crystal	symmetry	functional	formation energy [eV per atom]
LaScTiBiO6	Pm, No. 6	PBEsol	-2.85